DFT results

When the (110) face of cubic Ba2 Li1 O6 Ru1 (Fm3̄m) (8.5 Å film) is calculated with HSE06, the largest spin moment on one atom is 0.651 μB.

When Hf substituting for Ta in ScTaRuFe (F-43m) (1 in 8) is calculated with PBEsol (remark: doubtful), the density of states within about 0.4 eV of the Fermi level is 0.312 states/eV per atom.

When a substitutional titanium impurity at the indium site (TiIn) (site 1 of 3) in rhombohedral In7 Te10 (R32) (1 in 14) is calculated with r2SCAN (remark: doubtful: the run may have ended in a false, metastable or unconverged electronic or spin state), the substitution energy is 0.83 eV.

We ran HSE06 on neutral antisite indium on the aluminum sublattice (InAl) (site 1 of 2) in tetragonal Al3 In3 N8 Y2 (P4̄) (32-atom cell, from the pure elements) and found that its defect formation energy is 3.14 eV.

We ran HSE06 on the (010) face of monoclinic Cl4 Hg1 K2 (C2/m) (4.2 Å film) and found that its electron affinity is 3.05 eV.

We ran HSE06 on a substitutional copper impurity at the zinc site (Cu(Zn)) in tetragonal Ir3 V2 Zn1 (P4/mmm) (1 in 4) and found that its substitution energy is 0.79 eV.

We ran PBEsol on the (101̄0) face of rhombohedral Rh4 Sc2 Sn1 Zn1 (R3̄m) (5.1 Å film) and found that its work function is 3.97 eV.

When the (100) surface of MnFe3Co (Imm2) (3.6 Å film) is calculated with HSE06, the theoretical band gap is 0.00 eV.

We ran PBEsol on a (001)-cut slab of Ga1 Pd1 Sc1 (about 8 Å thick, with In for the outermost Ga) and found that its work function is 4.43 eV.

When orthorhombic Cd1 O3 Sr2 (Immm) is calculated with sX-LDA, the mean electron mass is 0.33 electron masses.

When CoPTe (P213) is calculated with PET-OMat-S (machine-learned potential), the longitudinal speed of sound in a polycrystal is 5.689 km/s, the transverse speed of sound in a polycrystal is 3.393 km/s and the elastic Debye temperature is 437.9 K.

When a (110)-cut slab of Al2 Ir2 Ni1 Ru3 (about 8 Å thick (on the ordered crystal's own axes), with Ti for the outermost Al) is calculated with r2SCAN, the density of states within about 0.2 eV of the Fermi level is 0.820 states/eV per atom.

When Tl substituting for In in In2MnTeO8 (Cmmm) (25% Tl) is calculated with HSE06, the lattice constant a is 6.590 Å, the lattice constant b is 6.985 Å, the lattice constant c is 6.180 Å, the mean distance from the doped site to its 6 nearest neighbours is 2.196 Å and the change in volume per atom is 1.739 %.

When a neutral aluminum vacancy defect (VAl) (site 3 of 8) in monoclinic Al8 As5 P1 Sb2 (Cm) (32-atom cell) is calculated with LDA, the largest spin moment on one atom is 0.313 μB.

We ran r2SCAN on tetragonal Sn1 Zr2 (P4/nmm) and found that its lattice constant a is 4.136 Å, its lattice constant c is 8.069 Å, its density is 7.247 g/cm³, its mean distance to the nearest neighbour is 2.946 Å and its shortest distance between two atoms is 2.924 Å.

We ran r2SCAN+SOC on the (100) surface of CdC4N2H4Cl2 (C2/m) (17.3 Å film) and found that its electron affinity is 4.01 eV.

When a substitutional tin impurity at the aluminum site (SnAl) (10-fold site) in orthorhombic Al1 La1 (Cmcm) (1 in 16) is calculated with rev-vdW-DF2 (remark: doubtful: it includes the strain energy of another functional's geometry), the substitution energy is -0.52 eV.

We ran r2SCAN+rVV10 on As substituting for P (3-fold site) in BaP3 (C2/m) (1 in 24) and found that its theoretical widest gap near the Fermi level is 0.754 eV and its theoretical gap between filled and empty levels is 0.754 eV.

When a substitutional tin impurity at the aluminum site (SnAl) in tetragonal Al1 Cu2 Se4 Zn1 (I4̄2m) (1 in 4) is calculated with HISS, the density of states within about 0.4 eV of the Fermi level is 0.360 states/eV per atom.

When a neutral strontium vacancy defect (VSr) (next to 1 S and 5 Se) in monoclinic ordered SrS₀.₂₅Se₀.₇₅ (P2/c) (32-atom cell) is calculated with BEEF-vdW (remark: doubtful: the moment doesn't fit the electron count, so bands are partly filled on this k-mesh), the net spin moment of the cell is 1.656 μB and the largest spin moment on one atom is 0.177 μB.

When a (100)-cut slab of H2 I1 Na3 (about 9 Å thick (on the ordered crystal's own axes)) is calculated with HSE06, the ionization potential is 5.40 eV.

We ran HISS on the (112̄0) face of rhombohedral Cu1 O1 S1 Sc1 (R3̄m) (3.6 Å film) and found that its ionization potential is 5.97 eV.

We ran HSE06 on rhombohedral O6 Pb3 Sn1 (R3̄) and found that its volume is 14.3 Å³ per atom.

We ran rev-vdW-DF2 on the (112̄0) face of trigonal Cl6 Cs1 Hg1 Tl1 (P312) (13.7 Å film) and found that its theoretical band gap is 2.36 eV.